Calculated properties

tetragonal Ba5Bi2O2 (P4/mmm, no. 123) by r²SCAN with spin-orbit coupling -> E_inv (r2SCAN, negative for inverted bands) 0.01 eV
tetragonal Ga2SiTe (I-42d, no. 122) by r²SCAN with spin-orbit coupling -> E_inv (r2SCAN, negative for inverted bands) 1.11 eV
SC16 GaAs (Pa-3) by r²SCAN with spin-orbit coupling -> E_inv (r2SCAN, negative for inverted bands) -0.29 eV
TiAs (P63/mmc) by r²SCAN with spin-orbit coupling -> E_inv (r2SCAN, negative for inverted bands) -2.96 eV
rock salt ScSb (Fm-3m, no. 225) by r²SCAN with spin-orbit coupling -> E_inv (r2SCAN, negative for inverted bands) -0.44 eV